Computed values

r²SCAN+rVV10 gives a single boron atom on the (100) face of silver (remark: the saddle lies beneath the surface) a shortest interatomic distance to Ag at the top of the lowest hopping barrier of 2.10 angstrom, a height above the topmost atom of the clean surface at the saddle point of the lowest-barrier hop of -0.37 angstrom, a q_Bader at the saddle point of the easiest hop of -0.04 e and an abs(μ_spin) on the adatom (Hirshfeld, easiest-hop saddle) of 0.00 Bohr magnetons.